Computed values

At the BEEF-vdW level, Zn3CuSc3Si2 in P-62m shows a density of states within about 0.2 eV of the Fermi level of 0.309 states/eV per atom.
At the SevenNet-l3i5 (machine-learned potential) level, PtCoBaP2 in I-4m2 (at the lattice parameters of BaCoNiP2) (remark: without LO-TO splitting) shows a highest zone-center phonon of 356 cm⁻¹.
At the rVV10 level, Pb2GeO4 in P1 shows a theoretical band gap of 1.63 eV.
As measured, unstrained InN (zincblende, F-43m) has a band gap of 0.61 eV (direct). At the r²SCAN level, InN in F-43m (-3% biaxial strain in the (110) plane) shows a theoretical band gap of 0.00 eV.
According to PET-OMAD-S+D3(BJ) (machine-learned potential), Al2Te5 in Cmc21 (+2% (001) biaxial strain) (remark: without LO-TO splitting) has a highest zone-center phonon of 370 cm⁻¹.
At the r²SCAN level, GaIrRuV in F-43m (under an applied pressure of 4.5 GPa) shows a lattice constant a of 5.980 Å, a density of 12.86 g/cm³, a mean distance to the nearest neighbour of 2.589 Å, a shortest distance from V to its first shell of neighbours of 2.589 Å, a longest distance from V to its first shell of neighbours of 2.589 Å and a change in volume of -1.666 %.
At the HISS level, Nb2BP in P63/mmc (remark: without LO-TO splitting) shows a highest zone-center phonon of 651 cm⁻¹.
According to HSE06, Zn2PtTi3 in P-3m1 has a theoretical band gap of 0.00 eV.
At the MACE-MPA-0 (machine-learned potential) level, PtNb5 in Cmmm (remark: without LO-TO splitting) shows a highest zone-center phonon of 217 cm⁻¹.
According to TPSSh, OsNbSb in F-43m has a theoretical smallest direct gap of 2.123 eV.
According to r²SCAN, Al2In2NSb3 in Amm2 has a formation energy of -0.14 eV per atom.
At the r2SCAN+rVV10 level, Cu3TaTi4 in P4/mmm shows a volume of 14.9 Å³ per atom.
At the HSE03 level, PtTiZr in P4/nmm shows a lowest optical phonon at the zone centre (negative if imaginary) of 77.47 cm⁻¹.
According to LAK, PdTiZr in Cmcm has a density of states within about 0.4 eV of the Fermi level of 0.682 states/eV per atom.
At the GGA-PBEsol level, Ga2CuIr2VTi2 in P-4m2 shows a density of states within about 0.2 eV of the Fermi level of 0.327 states/eV per atom, a spin polarisation near the Fermi level of 2.93 %, a shear modulus (Hill average) of 76.66 GPa, a Young's modulus (Hill average) of 204.0 GPa, an elastic constant C11 of 329.2 GPa and an elastic constant C12 of 93.68 GPa.
According to GGA-PBEsol, NbRbF3 in Pm-3m (at the lattice parameters of RbVF3) (remark: doubtful: the cells may be in different spin or electronic states, so their differences needn't come from the stated change) has a highest zone-centre vibration of the computed cell of 600.4 cm⁻¹.